Computed values

With rev-vdW-DF2, we obtain for the loss of one H atom from adsorbed CH2OH to the Rh(100) surface, leaving CHOH* and H* (remark: not checked against measurements) a ΔEr (each adsorbed species calculated separately) of -0.39 eV.